First-principles data

Task: estimate the DD-RSH-CAM result for an interstitial arsenic atom in HfO$_{2}$ in Pca2$_{1}$.
Answer: nearest-neighbour As–O distance, charge state +5 1.78 Å, nearest-neighbour As–O distance, charge state +3 1.71 Å, nearest-neighbour As–O distance, charge state +1 1.80 Å and nearest-neighbour As–O distance, charge state -1 1.84 Å